extra lithium atom in compacted amorphous SiO₂, EF at midgap by DD-PBE0 on r2SCAN geometries (remark: not checked against measurements; the glass is a bond-switching model) -> most stable charge state 1 e
In in place of one Co atom in the top plane of the ferromagnetic Co(0001) surface, In relaxes off the site by r2SCAN+rVV10 on rescaled rev-vdW-DF2 geometries (remark: the same calculation in rev-vdW-DF2 missed its lab check on pure metals) -> substitution energy (In taken from gaseous InH3 minus 3/2 H2, Co returned to ferromagnetic solid Co) -2.87 eV, segregation energy (from the like site 4.0 Å deep, negative if this site is favored) -2.11 eV
Cl-terminated Si₀.₅Ge₀.₅(100)-(2×1) with one Cl per dimer atom, etch step (*Ge)2SiCl2 + HCl(g) → (*Ge)SiCl3 + *GeH (HCl breaking the Si-Ge back bond; once the site has reacted with 1 Cl2), Si site with initial bond lengths Si-Cl 2.03, 2.09 Å and Si-Ge 2.37, 2.43 Å, breaking the 2.37 Å bond, 1.22 nm² cell by HSE06-D3(BJ)//r2SCAN+rVV10 (remark: r2SCAN+rVV10 missed its lab check on barriers; a lower path may exist; includes the strain of a crowded layer; one random arrangement of the alloy; other bonds change too) -> activation barrier (from the adsorbed state) 1.80 eV, transition-state energy (relative to the separated reactants) 1.61 eV, reverse barrier 1.48 eV, overall barrier (largest rise from any state to a later one) 1.80 eV
wurtzite GaN (P6₃mc), Rh substituting for Ga, net charge +2 e by r2SCAN + T-matrix (remark: not checked against measurements; the defect's scattering is probably a little low; a weak resonance can come from the cell's size) -> resonant phonon-scattering frequency 3.4 THz
amorphous indium gallium zinc oxide with an atomic ratio of In:Ga:Zn = 4:1:1, O atom (bonded to 2 In, 1 Ga and 1 Zn at 1.92 to 2.28 Å), defect-free quenched configuration #2 by r2SCAN with semicore states (remark: such values missed their lab check; a learned potential made the glass) -> quadrupole coupling C_Q of ¹⁷O 2.77 MHz
amorphous indium gallium zinc oxide with an atomic ratio of In:Ga:Zn = 3:1:2, Zn atom (bonded to 4 O; 3.69 Å from the defect) at an O vacancy holding one H (charge +1; as H on metal; the missing O was bonded to 4 In; nearest metals In at 2.1 Å, In at 2.3 Å, In at 2.3 Å, In at 2.5 Å and Ga at 3.5 Å) by r²SCAN (remark: not checked against measurements; a learned potential made the glass; without the cell's charged background, about 0.2 eV higher per unit of positive charge; with the core hole its sign may differ) -> initial-state Zn 1s binding-energy shift (relative to its element's mean in the defect-free film) -0.35 eV, initial-state Zn 1s binding-energy shift (relative to the same atom without the defect) 0.02 eV
amorphous indium gallium zinc oxide with an atomic ratio of In:Ga:Zn = 1:2:1, Ga atom (bonded to 5 O at 1.87 to 2.17 Å), defect-free quenched configuration #1 by HSE06 on r2SCAN geometries (remark: such values missed their lab check; a learned potential made the glass) -> quadrupole coupling C_Q of ⁷¹Ga 6.7 MHz
the aqueous cleavage of the Si-N bond of Si(SiH3)(NH2)2-NHSiH3 (a cluster model of silicon-rich nitride) by water, 3 further explicit waters, in pure water, associative path by ωB97M-V/C-PCM//B3LYP-D4 (remark: this method missed its lab check; in ωB97M-V/SMD it lies below a neighboring minimum, so is no barrier from that side) -> Gibbs energy of the third transition state relative to the separated reactants (H transfer, 25 °C) 36.6 kJ/mol
1T-HfS₂, Zr substituting for Hf, best-case growth conditions for incorporation, μ_Zr = -4.66 eV and μ_Hf = -4.68 eV with the elemental standard states as zero by r2SCAN+rVV10 with HSE06 band edges (remark: not checked against measurements) -> formation energy with Fermi level at valence band top (charge 0) 0.01 eV, formation energy with Fermi level in mid gap 0.01 eV
amorphous HfO₂ with a surface OH concentration of 6.7 × 10¹⁴ cm⁻², etch step *Hf + *OH + HBr(g) → *Hf-Br + H2O(g) (HBr turning OH into H2O), 1.19 nm² supercell by rev-vdW-DF2//r2SCAN+rVV10 (remark: not checked against measurements; one patch of a glass that a learned potential made) -> adsorption energy before reaction (negative if bound) -0.45 eV, reaction energy (from the separated reactants to the separated products) -0.54 eV, reaction energy (from the separated reactants to the separated products, at the best site found) -0.67 eV, reaction energy (from the separated reactants to the adsorbed products, before desorption) -1.06 eV, desorption energy of the gaseous product 0.53 eV
SiMe4 adsorbed on hydroxylated bixbyite Y2O3(111), with 3.1 bridging OH per nm², not dissociated, surface concentration 0.52E14 cm-2 by r2SCAN+rVV10 -> shortest bond from adsorbate H to surface Y 2.67 Å, largest change in Si-C bond length on adsorption 0.013 Å
the reaction BN(C(CH3)(NCH3))(CH3)* → Me-amd* + B* on Cu(111), Me-amd: N,N'-dimethylacetamidinate by harmonic transition-state theory on RPBE//rev-vdW-DF2 -> log10 of the forward rate constant in s⁻¹ (200 °C) -13.1, log10 of the forward rate constant in s⁻¹ (300 °C) -8.6, log10 of the forward rate constant in s⁻¹ (400 °C) -5.5, log10 of the backward rate constant in s⁻¹ (300 °C, per site at unit coverages) 9.7
Cl on Se's site in free-standing monolayer WSe2 (2H) under 4% biaxial tension by HSE06 (remark: such sites, shapes and spins missed their lab check) -> net spin moment (charge +1) 0.0 μB, distance from the Cl atom to its nearest neighbour, W (charge +1) 2.50 Å, Bader charge of the Cl atom (charge +1) -0.59 e
a-SiO₂ with an OH site density of 4.1 sites/nm², MoO2Cl2 adsorbed on a full inhibitor layer of pinacolborane (bound by HBpin + H* → BC6H12O2* + H2; 2.8 per nm²), surface cell area 1.45 nm² by rev-vdW-DF2//r2SCAN+rVV10 (remark: not checked against measurements; one patch of a glass that a learned potential made; the reference layer relaxed to a lower form; the slab has a lower form) -> molecular adsorption energy (negative if bound) -0.38 eV
gaseous GaFCl2, name: dichlorofluorogallium by r2SCAN-D4//ωB97X-D3(BJ) (remark: not checked against measurements) -> adiabatic ionization energy 11.45 eV, vertical electron affinity 0.58 eV, adiabatic electron affinity 1.99 eV, anion vertical detachment energy 3.26 eV
hydrogen-terminated germanium (110) with one Ge-H bond per top-layer atom, etch step (*Ge)(*GeH)2GeH + HF(g) + NH3(g) → (*Ge)(*GeH)2GeF + H2(g) + NH3(g) (HF replacing H, with NH3 as the proton's relay), cell area 1.36 nm² by HSE06-D3(BJ)//r2SCAN+rVV10 with a CCSD(T) cluster correction (remark: not checked against measurements) -> co-adsorption energy of both molecules before reaction (negative if bound) -0.75 eV, reaction energy (from the separated reactants to the separated products) -0.25 eV, reaction energy (from the separated reactants to the adsorbed products, before desorption) -0.56 eV, desorption energy of both gaseous products 0.31 eV
SiCl₃OC(CH₃)(CHC(CH₃)(O))* → acac* + SiCl₃* on the Ru/Si-terminated (110) surface of CsCl-type RuSi, acac: acetylacetonate by rev-vdW-DF2 (remark: not checked against measurements; a lower, chelated state may have been missed) -> reaction energy (each species adsorbed separately) -0.67 eV
free-standing θ-Al₂O₃(100) slab (C2/m) with 6 cation layers, 2×1 slab supercell, top and bottom each binding 2 HF per 33 Å² cell, (hkl) in the 11.8 × 2.9 × 5.6 Å setting by LDA on r2SCAN+rVV10 geometries (remark: not checked against measurements) -> surface energy (mean of both faces, relative to the crystal and free HF at 0 K) -0.48 J/m2, energy relative to the bulk α (corundum, R-3c) phase and free HF at 0 K 45.9 meV per cation, energy of the crystal that it was cut from relative to the bulk α (corundum, R-3c) phase 127.8 meV per cation, energy change from the bare film (per HF taken up, negative if favorable) -1.420 eV
gaseous c-C4HF7⁻, doublet, much stretched, anion of: heptafluorocyclobutane by ωB97X-D3(BJ) -> shortest C-F distance 1.355 Å, shortest C-C distance 1.474 Å, shortest C-H distance 1.078 Å
gas-phase ion-pair formation e⁻ + c-C3F6 → C3F5⁺ (SMILES F[C]1C(F)(F)C1(F)F) (rearranged) + F⁻ + e⁻, parent molecule: hexafluorocyclopropane by CCSD(T)//ωB97X-D3(BJ) (remark: not checked against measurements) -> thermochemical threshold energy at 0 K 8.30 eV
Al-terminated Al₃Ti(110) slab with O substituted at one Al site 4.0 Å below the surface, O displaced from the lattice site after relaxation by BEEF-vdW on rescaled rev-vdW-DF2 geometries (remark: the same calculation in rev-vdW-DF2 missed its lab check on pure metals) -> substitution energy (O taken from gaseous H2O minus H2, Al returned to solid Al) 1.04 eV
CH₃CHCH on the Ni/Si-terminated (111) surface of NiSi by rev-vdW-DF2 -> net Bader charge on the adsorbate -1.76 e, work function change on adsorption (one adsorbate per 1.16 nm²) -0.36 eV, highest harmonic wavenumber of the adsorbate 2997 cm-1
gas-phase reaction CH3CH2CH2N(CH3)CH3 → CH3N(CH2)CH3 + C2H5 by CCSD(T)//PBE0-D3(BJ) (remark: not checked against measurements) -> reaction enthalpy at 298 K 334.7 kJ/mol
Cd-doped m-Hf₀.₅Zr₀.₅O₂ (P21/c), 3.12 cat% Cd, with 1.56% compensating O vacancies, fully relaxed, single Zr₁₆Hf₁₅CdO₆₃ SQS by PBEsol (remark: not checked against measurements) -> energy relative to the polar Pca21 phase -53.1 meV per formula unit
capture of a free electron by vapor-phase Mo(C₂H₄)(CO) with dissociation to Mo(C₂H₄)⁻ + CO by r2SCAN-D4//ωB97X-D3(BJ) (remark: not checked against measurements; a ground state's spin is unsure) -> thermochemical threshold energy at 0 K 1.05 eV
gas-phase electron-impact dissociative ionization e + CuCl(OH₂) → Cu(OH₂)⁺ + Cl + 2e by r2SCAN-D4//ωB97X-D3(BJ) (remark: not checked against measurements) -> thermochemical threshold energy at 0 K 11.36 eV
gaseous SiFBrI, name: bromofluoroiodosilyl radical by ωB97M-V//ωB97X-D3(BJ) (remark: not checked against measurements) -> vertical ionization energy 8.72 eV, vertical electron affinity 2.17 eV, adiabatic electron affinity 3.16 eV, anion vertical detachment energy 3.73 eV
gas-phase dissociative ionization e⁻ + SnH2(NHMe2) → SnH(NHMe2)⁺ + H + 2 e⁻ by PBE0-D3(BJ)//ωB97X-D3(BJ) (remark: not checked against measurements) -> thermochemical threshold energy at 0 K 8.60 eV
the aqueous cleavage of the Si-N bond of Si(NH2)2F-NHSiH3 (a cluster model of silicon nitride) by F⁻, 4 further explicit waters, etchant at 1 mol/L, associative path by LC-ωPBE-D3(BJ)/SMD//B3LYP-D4 (remark: this method missed its lab check; probably overstates the barrier, as another protonated group would leave first; ωB97M-V's Si-N barriers are far below those from measured etch rates) -> Gibbs energy barrier at 25 °C (largest rise from the reactants or any minimum reached first) 85.1 kJ/mol, log10 of the Eyring rate per bond in s⁻¹ (25 °C, 1 mol/L of etchant) -2.1
thermal ALD of NbSi2 on Si-terminated NbSi2(10-12) from NbI5, then SiH2I2, doses: 10 Pa for 2 s then 100 Pa for 10 s, with 5 s purges by a mean-field microkinetic model on RPBE//rev-vdW-DF2 (worse than guessing on published processes) (remark: this model missed its lab check; saturation is unsure, as dense layers rebuild the surface; etching; that may be false, as this functional puts deposition too far uphill; the amount may depend on the film's assumed reach) -> net Nb growth per cycle (400 °C) -5.0 atoms/nm², net Si growth per cycle (400 °C) -10 atoms/nm²
surface reaction CF₃C(O)O_ads → CF₃CO_ads + O_ads on single-crystal Ir(111) by rev-vdW-DF2 (remark: this method missed its lab check) -> activation barrier from the adsorbed reactant 1.22 eV
amorphous indium gallium zinc oxide with an atomic ratio of In:Ga:Zn = 1:3:6, Ga atom (bonded to 4 O at 1.83 to 1.87 Å), defect-free quenched configuration #2 by HSE06 on r2SCAN geometries (remark: such values missed their lab check; a learned potential made the glass) -> quadrupole coupling C_Q of ⁷¹Ga 15.0 MHz